DFT results

| Compound | Symmetry | System | Theory | d_max from Sn to its first coordination shell [Å] | Mean transverse normal strain [%] |
|---|---|---|---|---|---|
| PtS3SeSn | Cm | +1% uniaxial strain along [001] | r2SCAN+D3(BJ) | 2.666 | -0.358 |